Calculated properties

When the cyclo-CH(O)CH2CH2CHCHCH2CH2CH adsorption structure on Ir(211) is calculated with rev-vdW-DF2, the closest O(ads)–Ir(surf) contact is 1.93 angstrom, the closest C(ads)–Ir(surf) contact is 2.14 angstrom, the O–C bond distance in the adsorbate is 1.43 angstrom and the maximum C–C bond distance in the adsorbate is 1.54 angstrom.